Calculated properties

According to r2SCAN+rVV10, an Al atom (in AlCl2; bonded to 2 Cl, and to Si of the surface) of the adsorbed product of the step Si-H* + AlCl3 → Si-AlCl2* + HCl on H-terminated Si0.5Ge0.5(100)-(2×1) (one H per dimer atom) (coverage = 0.82/nm2) (remark: one random arrangement of the alloy; the product may have lower forms) has a shortest bond length Al-Cl of 2.09 Å, a longest bond length Al-Cl of 2.10 Å, a bond length Al-Si (to the surface) of 2.40 Å and a height above the adsorbate-free surface's top heavy atom of 2.1 Å.